Computed values

* Sc3IrGa5 (space group P31m, no. 157), neutral Ir_{Sc} defect, 27-atom cell: r2SCAN electronic density of states near the Fermi level (within about 0.4 eV) 0.345 states/eV per atom
* Cd4ZnSe2Te3 (space group R3m, no. 160): PET-OMat-S+D3(BJ) (machine-learned potential) incompressibility 44 GPa
* barium metavanadate (BaV2O6) (space group C2/m, no. 12), F_{O} defect (site 2 of 3), 1 in 36: PBEsol M_tot per cell 1 μB, largest local spin magnetic moment μ_spin 0.161 μB
* AgNCO (space group P21/m, no. 11), neutral V_{C} defect, 32-atom cell: HSE06+D3(BJ) theoretical energy gap between occupied and unoccupied states 1.943 eV, M_tot per cell 2 μB, largest local spin magnetic moment μ_spin 0.668 μB
* MgBrAt (space group C2/m, no. 12), freestanding sheet, 2 layers: rVV10 (remark: doubtful) harmonic average of the effective mass of holes over crystal directions 0.435 m₀
* L12 TiPt3 (space group Pm-3m), Mo substituting for Ti, 1 in 8: r2SCAN a-axis lattice constant 3.925 Å, average nearest-neighbor distance at the 12-coordinate dopant site 2.790 Å, relative change in mean atomic volume 0.351 %
* VWGeSi3(1 1 0) (space group P4mm, no. 99), 11.3 Å film: r2SCAN+SOC work function φ 4.20 eV
* In4AlGa3S6Se2, freestanding sheet: TPSS (remark: doubtful: it includes the strain energy of another functional's geometry) ΔE_mix vs. isostructural 2D In2Ga2S3Se and 2D In2Al2S3Se -3.260 meV per atom
* CuTiZrS4 (space group Imma, no. 74), neutral V_{Cu} defect, 28-atom cell: WC electronic density of states near the Fermi level (within about 0.4 eV) 0.446 states/eV per atom
* KAg3F6 (space group Cmmm, no. 65): r2SCAN ΔEf -1.64 eV/atom
* CaLa3Te4 (space group P63/mmc, no. 194): HSE03 C33 75.64 GPa, C44 29.57 GPa, ν_VRH 0.333
* bismuth oxysulphide (Bi2O2S) (space group Pnnm, no. 58), (0 0 1) facet, 9.5 Å film: LDA (remark: doubtful: it includes the strain energy of another functional's geometry) specific surface energy 0.95 J/m^2